Calculated properties

TM predicts that orthorhombic Pt$_4$AgTiCu$_4$ in Pmmm (-4.5% biaxial strain in the (100) plane) has a density of states within about 0.2 eV of the Fermi level of 0.400 states/eV per atom, an energy relative to the unstrained cell of 46.69 meV/atom and a mean in-plane stress, positive in tension of -11.37 GPa.
GGA-PBEsol gives hexagonal Hf$_2$SiO in P6$_3$/mmc a density of states within about 0.2 eV of the Fermi level of 0.279 states/eV per atom.
HSE gives B19 MoPt (-2.4% biaxial strain in the (010) plane, other dimensions held) a density of states within about 0.2 eV of the Fermi level of 0.408 states/eV per atom, a mean Fermi velocity of 5.531 10⁵ m/s, an energy relative to the unstrained cell of 44.80 meV/atom and a mean in-plane stress, positive in tension of -21.36 GPa.
optB88-vdW gives tetragonal MgHfAu$_4$Zn$_2$ in P4/mmm a density of states within about 0.2 eV of the Fermi level of 0.373 states/eV per atom.
GGA-PBEsol gives CuAuSn in I4/mmm (+1.5% biaxial strain in the (001) plane, other dimensions held) a density of states within about 0.2 eV of the Fermi level of 0.305 states/eV per atom, an energy relative to the unstrained cell of 5.289 meV/atom and a mean in-plane stress, positive in tension of 2.961 GPa.
r2SCAN+SOC predicts that orthorhombic TaGe in Cmcm (on the lattice of HfGe) has a density of states within about 0.2 eV of the Fermi level of 0.636 states/eV per atom.
SCAN+rVV10 gives trigonal MoVS$_3$Te in P3m1 a density of states within about 0.2 eV of the Fermi level of 0.133 states/eV per atom, a spin polarisation near the Fermi level of -55.09 % and a largest spin moment on one atom of 0.898 μB.
HSE gives tetragonal Mo$_3$Cu$_2$Al in P4/mmm a density of states within about 0.2 eV of the Fermi level of 0.364 states/eV per atom.
WC predicts that trigonal Pt$_3$CuAl$_2$ in P3m1 (+2.4% biaxial strain in the (0001) plane) has a density of states within about 0.2 eV of the Fermi level of 0.506 states/eV per atom, an energy relative to the unstrained cell of 12.88 meV/atom and a mean in-plane stress, positive in tension of 5.670 GPa.
r2SCAN+rVV10 gives trigonal NiRu$_2$ in P$\bar{3}$m1 (on the lattice of NiCu2) a density of states within about 0.2 eV of the Fermi level of 1.183 states/eV per atom, a mean Fermi velocity of 4.192 10⁵ m/s, a Drude plasma energy (mean over directions) of 8.786 eV, a Drude plasma energy (in the basal plane) of 9.387 eV, a Drude plasma energy (along c) of 7.440 eV and a resistivity times mean free path, ρλ (mean over directions) of 3.824 10⁻¹⁶ Ω m².
r2SCAN+SOC predicts that YZrAs2 in R-3m (on the lattice of YZrP2) has a density of states within about 0.2 eV of the Fermi level of 0.379 states/eV per atom and a mean Fermi velocity of 6.425 10⁵ m/s.
r²SCAN predicts that Sc3CuRh2Ga3 in P-62m has a density of states within about 0.2 eV of the Fermi level of 0.587 states/eV per atom.
AM05 predicts that rhombohedral ordered AlSb$_{0.75}$As$_{0.25}$ in R$\bar{3}$m has a density of states within about 0.2 eV of the Fermi level of 0.407 states/eV per atom.
BLYP+SOC gives monoclinic AlCo$_3$Pt$_2$ in P2/m a density of states within about 0.2 eV of the Fermi level of 1.249 states/eV per atom, a largest spin moment on one atom of 1.197 μB and a largest orbital moment on one atom, in size of 0.054 μB.
GGA-PBEsol gives monoclinic Cu$_2$ZnPbO$_4$ in C2/m a density of states within about 0.2 eV of the Fermi level of 0.409 states/eV per atom, a shear modulus (Hill average) of 31.06 GPa, a Young's modulus (Hill average) of 85.41 GPa, a Poisson's ratio (Hill average) of 0.375, a longitudinal speed of sound in a polycrystal of 4.636 km/s and a transverse speed of sound in a polycrystal of 2.072 km/s.
r²SCAN gives VMoN in P4/nmm (on the lattice of TaMoN) a density of states within about 0.2 eV of the Fermi level of 0.617 states/eV per atom, a Drude plasma energy (mean over directions) of 4.167 eV, a Drude plasma energy (in the basal plane) of 4.870 eV, a resistivity times mean free path, ρλ (mean over directions) of 11.63 10⁻¹⁶ Ω m² and a resistivity times mean free path, ρλ (in the basal plane) of 8.514 10⁻¹⁶ Ω m².
GGA-PBEsol predicts that rhombohedral Al$_4$BSb$_5$ in R3m has a density of states within about 0.2 eV of the Fermi level of 0.035 states/eV per atom.
LAK predicts that ScTa5 in P-62m has a density of states within about 0.2 eV of the Fermi level of 0.977 states/eV per atom.
r2SCAN+SOC gives hexagonal Sc$_2$PBi in P6$_3$/mmc (+1.5% biaxial strain in the (11-20) plane, other dimensions held) a density of states within about 0.2 eV of the Fermi level of 0.478 states/eV per atom, an energy relative to the unstrained cell of 5.891 meV/atom and a mean in-plane stress, positive in tension of 2.673 GPa.
WC predicts that tetragonal TiNbRu$_6$ in P4/mmm has a density of states within about 0.2 eV of the Fermi level of 1.190 states/eV per atom.
r²SCAN gives hexagonal TiMoTe$_4$ in P$\bar{6}$m2 a density of states within about 0.2 eV of the Fermi level of 0.234 states/eV per atom.
AM05 predicts that hexagonal NbRu$_3$Co$_2$ in P$\bar{6}$m2 has a density of states within about 0.2 eV of the Fermi level of 1.184 states/eV per atom, a spin polarisation near the Fermi level of 9.16 % and a largest spin moment on one atom of 0.966 μB.
r2SCAN+D3(BJ)-ATM predicts that C54 TiGe2 in Fddd has a density of states within about 0.2 eV of the Fermi level of 0.330 states/eV per atom.
optB88-vdW predicts that trigonal ScGe$_2$SbSe$_5$ in P3m1 has a density of states within about 0.2 eV of the Fermi level of 0.212 states/eV per atom.